Calculated properties

At the PBE level, HgAl2S4 in I-4 shows a net magnetization of 0.0 μ_B/atom. At the PBE level, Eu1 Pd3 Si2 in No. 191 shows a net magnetization of 1.2 μ_B/atom. According to HSE06, Au1 I2 Tl1 in No. 140 has a net magnetization of 0.0 μ_B/atom. At the r²SCAN level, Ba1 O8 Pb4 W1 in No. 216 shows a net magnetization of 0.0 μ_B/atom. According to r²SCAN+rVV10, I5 K1 La2 in No. 140 has a net magnetization of 0.0 μ_B/atom. At the r²SCAN+rVV10 level, Rb(HF)F·H2O in No. 4 shows a net magnetization of 0.0 μ_B/atom. At the r²SCAN level, Al2 Bi2 O9 V2 in No. 55 (remark: the magnetic order is undecided) shows a net magnetization of 0.3 μ_B/atom. According to r²SCAN+rVV10, F6 Li1 Sb1 in No. 148 has a net magnetization of 0.0 μ_B/atom. According to r²SCAN, Be1 K1 O4 P1 in No. 146 has a net magnetization of 0.0 μ_B/atom. At the r²SCAN+rVV10 level, Ca5 N6 V2 in No. 12 shows a net magnetization of 0.0 μ_B/atom. According to r²SCAN, Co9Se8 in P1 has a net magnetization of 0.1 μ_B/atom. According to r²SCAN, As1 Cu1 Mg1 in No. 63 has a net magnetization of 0.0 μ_B/atom. According to r²SCAN, Cs2 Ni1 O3 in No. 71 (remark: the magnetic order is undecided) has a net magnetization of 0.4 μ_B/atom. At the PBE level, Ba1 La1 O5 Sc2 in No. 123 shows a net magnetization of 0.0 μ_B/atom. According to r²SCAN, As1 Li1 Ru4 V2 in No. 123 has a net magnetization of 0.0 μ_B/atom. At the r²SCAN level, Pb3WO6 in R3 shows a net magnetization of 0.0 μ_B/atom. According to PBE, Hf1 Pd1 Si1 in No. 62 has a net magnetization of 0.0 μ_B/atom. At the r²SCAN level, monoclinic Y2O3 in C2/m shows a net magnetization of 0.0 μ_B/atom. At the r²SCAN level, Be1 Ni4 Si1 in No. 31 shows a net magnetization of 0.0 μ_B/atom. According to r²SCAN, Al1 F6 Rb3 in No. 225 has a net magnetization of 0.0 μ_B/atom. At the r²SCAN level, As1 Ba1 P1 Rh2 in No. 129 shows a net magnetization of 0.0 μ_B/atom. According to r²SCAN, KCuV2O6 in C2/c has a net magnetization of 0.0 μ_B/atom. According to r²SCAN+U, Bi1 O3 Sr1 in No. 148 has a net magnetization of 0.0 μ_B/atom. At the r²SCAN+U level, Co2 Ni1 O4 in No. 11 shows a net magnetization of 0.0 μ_B/atom. When Co2 Ni1 O4 (spinel, Fd-3m) is measured, the saturation moment per atom is 0.214 μB.